First-principles data

According to DFT (PBEsol), CoNi11Zn4C2 in No. 69 has a volume of 10.5 Å³ per atom. At the DFT (PBEsol) level, Mn substituting for Mo in D019 MoCo3 in P63/mmc (1 in 6) shows an energy of substitution of 0.88 eV. According to vdW-DF-cx, a (0001) film of Nb4W3 (about 13 Å thick ({111} on the underlying cubic axes), with Cr for the outermost W) has a work function φ of 4.35 eV. According to r2SCAN+D3(BJ), a tin-on-carbon substitution (SnC) in Si4CGe3 in No. 25 (substituted fraction x = 1/4) (remark: doubtful: it includes the strain energy of another functional's geometry) has an energy of substitution of -0.46 eV. At the DFT (PBEsol) level, TiMoC in R3m shows a N(E) within ~0.2 eV of EF of 0.744 states/eV per atom and an average band velocity magnitude at EF of 2.606 10⁵ m/s. According to HSE06 hybrid DFT, a neutral S interstitial in Pb4SnS4Se in Cm (30-atom cell) has a calculated widest band gap in the vicinity of the Fermi level of 0.508 eV and a calculated energy gap between occupied and unoccupied states of 0.508 eV. According to PBEsol+DMFT, Rb2MgMnF6 in No. 225 has a largest long-lived d-shell local moment in the paramagnetic state of 4.919 μB and a largest equal-time local magnetic moment of any d shell of 4.926 μB. According to DFT (PBEsol), a (10-10) slab of Sc4RuCu2Ga in No. 166 (6.6 Å thin film) has an E_surf of 1.75 J m-2. According to r2SCAN meta-GGA, Cu substituting for S (site 2 of 3) in V5S8 in C2/m (1 in 16) has a net magnetic moment of the simulation cell (spin only) of 19 μB and a maximum local spin moment of 2.000 μB. According to r2SCAN+D3(BJ), neutral lithium in an interstitial position (Li_i) in HfWTi2O8 in No. 12 (36 atoms per supercell, pure elements as reference) has an E_form of -0.84 eV. According to HSEsol, a nanosheet of MnTa2S6 in No. 12 (1-layer slab) has a maximum local spin moment of 2.175 μB. According to optB86b-vdW, ScInAl2N4 in No. 166 (remark: doubtful: it includes the strain energy of another functional's geometry) has a ΔEf of -1.13 eV atom⁻¹.